wurtzite AlN in P63mc, Mo on Al's site, charge +2, spin 1/2, about Cs symmetry, nucleus: Al with 4 N at 1.86 to 1.94 Å, 3.21 Å from the atom with the most spin, mean of 2 alike / r2SCAN on HSE06 geometries (remark: the isotropic part lacks core polarization) / isotropic component of the aluminum-27 hyperfine interaction 20.4 MHz / ²⁷Al anisotropic hyperfine constant b (A∥ = a + 2b) 1.95 MHz